Calculated properties

rev-vdW-DF2 run on atomic C on the Si/Ti-terminated C54-TiSi2(131) surface, a < b < c setting, C coverage 1.4 nm⁻², lowest-energy site (remark: this method missed its lab check on pure metals) finished: C adsorption energy relative to gas-phase CH4 − 2 H2 (negative = exothermic) = 1.72 eV
HSE06-D3(BJ)//r2SCAN+rVV10 run on clean Si(111) 2×2 surface with Si adatoms, reaction As4(g) → As4* (adsorption of a growth species), A = 1.54 nm² per surface cell (remark: not checked against measurements; includes a rearrangement of the surface) finished: adsorption energy E_ads (negative if bound) = -1.87 eV
BEEF-vdW on rescaled rev-vdW-DF2 geometries run on atomic S on the Ru(10-11) surface, 1.5 S atoms/nm², most stable site (remark: the same calculation in rev-vdW-DF2 missed its lab check on pure metals) finished: ΔE_S = E(S*) − E(*) − [E(H2S, gas) − E(H2, gas)] = -2.83 eV
r2SCAN+rVV10 run on clean GaSb (110) facet, reaction P2(g) → P2* (adsorption of a growth species), A = 1.58 nm² per surface cell (remark: not checked against measurements; includes a rearrangement of the surface) finished: adsorption energy E_ads (negative if bound) = -1.26 eV
rev-vdW-DF2 run on atomic N adsorbate on the Sc-terminated ScSi (010) facet, c < a < b, 1.7 N nm⁻², lowest-energy position (remark: this method missed its lab check on pure metals; run without spin, though it may be magnetic) finished: N chemisorption energy (gas ref. NH3 − 3/2 H2, exothermic negative) = -0.08 eV